amorphous In-Ga-Zn oxide (In:Ga:Zn = 1:1:4), O atom (bonded to 4 Zn; 3.64 Å from the defect) at an O vacancy holding one H (charge -1; as H on metal; the missing O was bonded to 1 Ga and 2 Zn; nearest metals Ga at 1.9 Å, Zn at 2.0 Å, Zn at 2.5 Å, Zn at 3.5 Å and Zn at 3.6 Å) by LAK on r²SCAN geometries (remark: such values missed their lab check; a learned potential made the glass; metals trap two of the electrons, and in HSE06 such forms are almost never as stable as charge +1; includes a lasting rearrangement of the glass) => quadrupole coupling C_Q of ¹⁷O 2.64 MHz
non-crystalline In-Zn oxide of metal composition In:Zn = 1:1, O atom (bonded to 1 In and 3 Zn at 1.91 to 2.25 Å), defect-free, melt-quenched sample 2 by LAK on r²SCAN geometries (remark: such values missed their lab check; a learned potential made the glass; the sign means little, as η is near 1) => quadrupole coupling C_Q of ¹⁷O -1.06 MHz
amorphous In-Ga-Zn oxide (In:Ga:Zn = 2:1:2), O atom (bonded to 1 In and 3 Zn at 1.96 to 2.21 Å), defect-free, quenched sample 4 by LAK on r²SCAN geometries (remark: such values missed their lab check; a learned potential made the glass; the sign means little, as η is near 1) => quadrupole coupling C_Q of ¹⁷O -3.30 MHz
non-crystalline In–Ga–Zn oxide with [In]:[Ga]:[Zn] = 1:1:2, O atom (bonded to 1 Ga and 2 Zn; to 1 Ga and 3 Zn without the defect; 1.61 Å from the defect) at interstitial H (charge +1; as a hydroxyl; nearest metals Zn at 2.2 Å, Zn at 2.4 Å, Zn at 2.5 Å, Ga at 2.5 Å and In at 2.7 Å) by DFT-r2SCAN (remark: such values missed their lab check; a learned potential made the glass) => quadrupole coupling C_Q of ¹⁷O 4.14 MHz, field-gradient asymmetry η 0.60
amorphous form of InGaZnO4, O atom (bonded to 1 In, 1 Ga and 1 Zn at 1.82 to 2.11 Å), defect-free, melt-quenched sample 1 by DFT-r2SCAN (remark: such values missed their lab check; a learned potential made the glass) => quadrupole coupling C_Q of ¹⁷O 4.14 MHz, field-gradient asymmetry η 0.67
non-crystalline In–Ga–Zn oxide with [In]:[Ga]:[Zn] = 1:3:6, O atom (bonded to 2 Ga and 1 Zn; to 2 Ga and 2 Zn without the defect; 3.35 Å from the defect) at an O vacancy (charge +2; the missing O was bonded to 1 Ga and 2 Zn; nearest metals Ga at 1.8 Å, Zn at 2.6 Å, Zn at 3.0 Å, Zn at 3.3 Å and Zn at 3.5 Å) by LAK on r²SCAN geometries (remark: such values missed their lab check; a learned potential made the glass; includes a lasting rearrangement of the glass) => quadrupole coupling C_Q of ¹⁷O 4.83 MHz
non-crystalline Ga-Zn oxide of metal composition Ga:Zn = 2:1, O atom (bonded to 3 Zn; to 1 Ga and 3 Zn without the defect; 2.87 Å from the defect) at an O vacancy holding one H (charge -1; as H on metal; the missing O was bonded to 2 Ga and 2 Zn; nearest metals Ga at 1.1 Å, Ga at 1.7 Å, Zn at 2.5 Å, Ga at 3.2 Å and Zn at 3.4 Å) by LAK on r²SCAN geometries (remark: such values missed their lab check; a learned potential made the glass; metals trap two of the electrons, and in HSE06 such forms are almost never as stable as charge +1; includes a lasting rearrangement of the glass) => quadrupole coupling C_Q of ¹⁷O 3.68 MHz
amorphous form of In2O3, O atom (bonded to 3 In; 3.37 Å from the defect) at an O vacancy holding two H (charge 0; as two H on metals; the missing O was bonded to 4 In; nearest metals In at 2.0 Å, In at 2.1 Å, In at 2.9 Å, In at 3.2 Å and In at 3.6 Å) by HSE06 on r²SCAN geometries (remark: such values missed their lab check; a learned potential made the glass; the structure isn't a minimum in HSE06) => quadrupole coupling C_Q of ¹⁷O 6.31 MHz
amorphous In-Ga oxide (In:Ga = 3:1), O atom (bonded to 2 In and 1 Ga; 3.82 Å from the defect) at interstitial H (charge -1; as a hydroxyl; nearest metals In at 2.5 Å, In at 2.7 Å, In at 2.7 Å, In at 2.7 Å and In at 2.8 Å) by HSE06 on r²SCAN geometries (remark: such values missed their lab check; a learned potential made the glass; it may ionize in a larger cell; metals trap two of the electrons, and in HSE06 such forms are almost never as stable as charge +1) => quadrupole coupling C_Q of ¹⁷O 5.65 MHz
non-crystalline In–Ga–Zn oxide with [In]:[Ga]:[Zn] = 2:2:1, O atom (bonded to 1 In, 1 Ga and 1 Zn at 1.89 to 2.12 Å) (the lower in coupling of 2 such), defect-free, melt-quenched sample 6 by HSE06 on r²SCAN geometries (remark: such values missed their lab check; a learned potential made the glass) => quadrupole coupling C_Q of ¹⁷O 5.76 MHz
amorphous In-Zn oxide (In:Zn = 1:3), O atom (bonded to 1 In and 3 Zn; 2.99 Å from the defect) at interstitial H (charge +1; as a hydroxyl; nearest metals Zn at 2.4 Å, Zn at 2.5 Å, Zn at 2.6 Å, In at 2.7 Å and Zn at 2.8 Å) by DFT-r2SCAN (remark: such values missed their lab check; a learned potential made the glass; includes a lasting rearrangement of the glass) => quadrupole coupling C_Q of ¹⁷O -3.17 MHz, field-gradient asymmetry η 0.56
non-crystalline In-Ga oxide of metal composition In:Ga = 1:5, O atom (bonded to 1 In and 2 Ga at 1.82 to 2.10 Å), defect-free, melt-quenched sample 1 by r²SCAN with semicore states (remark: such values missed their lab check; a learned potential made the glass) => quadrupole coupling C_Q of ¹⁷O 4.84 MHz
non-crystalline Ga-Zn oxide of metal composition Ga:Zn = 1:5, O atom (bonded to 1 Ga and 3 Zn; 3.76 Å from the defect) at interstitial H (charge -1; as a hydroxyl; nearest metals Zn at 2.5 Å, Zn at 2.5 Å, Zn at 2.6 Å, Zn at 2.6 Å and Zn at 3.1 Å) by DFT-r2SCAN (remark: such values missed their lab check; a learned potential made the glass; metals trap two of the electrons, and in HSE06 such forms are almost never as stable as charge +1; includes a lasting rearrangement of the glass) => quadrupole coupling C_Q of ¹⁷O 1.69 MHz, field-gradient asymmetry η 0.53
non-crystalline In–Ga–Zn oxide with [In]:[Ga]:[Zn] = 10:1:1, O atom (bonded to 4 In; 3.78 Å from the defect) at an O vacancy (charge +2; the missing O was bonded to 4 In; nearest metals In at 2.1 Å, In at 2.3 Å, In at 2.7 Å, In at 2.9 Å and In at 3.2 Å) by LAK on r²SCAN geometries (remark: such values missed their lab check; a learned potential made the glass) => quadrupole coupling C_Q of ¹⁷O -2.44 MHz
amorphous In-Ga-Zn oxide (In:Ga:Zn = 1:3:2), O atom (bonded to 1 In, 1 Ga and 2 Zn; 3.61 Å from the defect) at an O vacancy holding two H (charge 0; as two H on metals; the missing O was bonded to 1 Ga and 3 Zn; nearest metals Ga at 1.8 Å, Zn at 2.0 Å, Zn at 2.2 Å, Zn at 2.2 Å and Ga at 3.0 Å) by DFT-r2SCAN (remark: such values missed their lab check; a learned potential made the glass) => quadrupole coupling C_Q of ¹⁷O -1.85 MHz, field-gradient asymmetry η 0.39
non-crystalline In-Ga oxide of metal composition In:Ga = 1:1, O atom (bonded to 2 In and 1 Ga; 3.86 Å from the defect) at interstitial H (charge -1; as a hydroxyl; nearest metals Ga at 2.3 Å, In at 2.5 Å, In at 2.7 Å, In at 2.7 Å and In at 2.9 Å) by LAK on r²SCAN geometries (remark: such values missed their lab check; a learned potential made the glass; metals trap two of the electrons, and in HSE06 such forms are almost never as stable as charge +1) => quadrupole coupling C_Q of ¹⁷O 4.78 MHz